Calculated properties

r²SCAN gives NaKRbFrOBr2 [#44] an average distance between Na and its 2 nearest neighbours of 2.318 Å.